Computed values

With HSE06, we obtain for Ca<sub>4</sub>Pd<sub>3</sub>PtIn<sub>2</sub> (P1) an E<sub>form</sub> of -0.86 eV atom⁻¹.

Calculations on Hf<sub>4</sub>NiGe<sub>4</sub> (C2/m) with BEEF-vdW (remark: doubtful: it includes the strain energy of another functional's geometry) yield an E<sub>form</sub> of -0.59 eV atom⁻¹.

With HSE06, we obtain for Ca<sub>2</sub>AgInSe<sub>4</sub> (I-42m) an E<sub>form</sub> of -1.23 eV atom⁻¹.

Calculations on Al<sub>4</sub>AsP<sub>3</sub> (Pm-3m) with PBEsol yield an E<sub>form</sub> of -0.32 eV atom⁻¹.

With PBEsol+D3(BJ), we obtain for InGa3AsPSb2 (I212121) (remark: doubtful: it includes the strain energy of another functional's geometry) an E<sub>form</sub> of -0.12 eV atom⁻¹.

Experimentally, CdSiAs2 (I-42d) has a formation enthalpy of -74.5 kJ/mol. Calculations on chalcopyrite CdSiAs<sub>2</sub> (I-42d) with PBEsol yield an E<sub>form</sub> of -0.10 eV atom⁻¹.

Calculations on TaVO<sub>5</sub> (Pnma) with LDA (remark: doubtful: it includes the strain energy of another functional's geometry) yield an E<sub>form</sub> of -2.93 eV atom⁻¹.

Calculations on Cr2Pd3Pt5 (Pm) with HSE06 (remark: not the ground state; doubtful: the cell isn't fully relaxed) yield an E<sub>form</sub> of -0.23 eV atom⁻¹.

With PBEsol, we obtain for Sr2Bi2O5 (Pnma) an E<sub>form</sub> of -2.01 eV atom⁻¹.

Calculations on Mg<sub>4</sub>Pd<sub>3</sub>In (P4/mmm) with r2SCAN yield an E<sub>form</sub> of -0.58 eV atom⁻¹.

With PET-OMat-S (machine-learned potential), we obtain for CdHg3ZnTe5 (R3m) an E<sub>form</sub> of -0.27 eV atom⁻¹.

Calculations on Ti<sub>2</sub>CF<sub>2</sub> (P-3m1) with rVV10 yield an E<sub>form</sub> of -2.31 eV atom⁻¹.

With r2SCAN, we obtain for Cd<sub>3</sub>Zn<sub>2</sub>Te<sub>3</sub>Se<sub>2</sub> (Cm) an E<sub>form</sub> of -0.63 eV atom⁻¹.

With PET-OMat-S (machine-learned potential), we obtain for InAl<sub>4</sub>P<sub>2</sub>As<sub>3</sub> (Cm) an E<sub>form</sub> of -0.47 eV atom⁻¹.

Calculations on LaY<sub>4</sub>Ag (P4/mmm) with r2SCAN+SOC yield an E<sub>form</sub> of -0.07 eV atom⁻¹.

With PBEsol, we obtain for BaAu<sub>3</sub>Ge (P4/nmm) an E<sub>form</sub> of -0.53 eV atom⁻¹.

Calculations on MgLaNi<sub>2</sub>Ga<sub>2</sub> (P-3m1) with vdW-DF-C09 (remark: doubtful: it includes the strain energy of another functional's geometry) yield an E<sub>form</sub> of -0.45 eV atom⁻¹.

Experimentally, InCl3 (C2/m) has a formation enthalpy of -128.4 kcal/mol (298 K). Calculations on InCl<sub>3</sub> (C2/m) with r2SCAN (remark: doubtful: it includes the strain energy of another functional's geometry) yield an E<sub>form</sub> of -1.40 eV atom⁻¹.

With LDA, we obtain for Zr<sub>2</sub>TaFe (P4mm) (remark: doubtful: it includes the strain energy of another functional's geometry) an E<sub>form</sub> of -0.03 eV atom⁻¹.

Calculations on Cu<sub>4</sub>ZnCdAl<sub>2</sub>Te<sub>8</sub> (Amm2) with LDA (remark: doubtful: it includes the strain energy of another functional's geometry) yield an E<sub>form</sub> of -0.10 eV atom⁻¹.

With N12, we obtain for SrFeN<sub>2</sub> (P2<sub>1</sub>/c) (remark: doubtful: it includes the strain energy of another functional's geometry) an E<sub>form</sub> of -0.31 eV atom⁻¹.

With HSE06+D3(BJ), we obtain for TaTe<sub>2</sub> (R3m) (remark: doubtful: it includes the strain energy of another functional's geometry) an E<sub>form</sub> of -0.40 eV atom⁻¹.

With PET-OMat-S (machine-learned potential), we obtain for Ca<sub>2</sub>Mg<sub>2</sub>Ag<sub>3</sub>Au<sub>5</sub>In<sub>4</sub> (Cm) an E<sub>form</sub> of -0.43 eV atom⁻¹.

Calculations on CaScInO4 (Cmc21) with r2SCAN yield an E<sub>form</sub> of -2.95 eV atom⁻¹.

With PBEsol, we obtain for BaSr<sub>3</sub>Ge<sub>2</sub>As<sub>4</sub> (P2<sub>1</sub>) an E<sub>form</sub> of -0.88 eV atom⁻¹.

Calculations on Co7Ge3Si (P3m1) with HSE06 (remark: doubtful) yield an E<sub>form</sub> of -0.14 eV atom⁻¹.

Calculations on Hf<sub>4</sub>Te<sub>7</sub>S (P3m1) with HSE06+D3(BJ) (remark: doubtful: it includes the strain energy of another functional's geometry) yield an E<sub>form</sub> of -1.07 eV atom⁻¹.

With r2SCAN+D3(BJ), we obtain for W<sub>4</sub>S<sub>4</sub>TeSe<sub>3</sub> (Cm) an E<sub>form</sub> of -0.70 eV atom⁻¹.

Calculations on Ag3Zn2F8 (C2/m) with PBEsol yield an E<sub>form</sub> of -1.51 eV atom⁻¹.

Calculations on Ti<sub>3</sub>W (Cmcm) with PET-OMat-S (machine-learned potential) yield an E<sub>form</sub> of 0.04 eV atom⁻¹.

With r2SCAN, we obtain for Ba4ZnHgO6 (Cc) an E<sub>form</sub> of -2.26 eV atom⁻¹.

Calculations on ScPd6Sn2 (P-62m) with SCAN+rVV10 (remark: doubtful: it includes the strain energy of another functional's geometry) yield an E<sub>form</sub> of -0.62 eV atom⁻¹.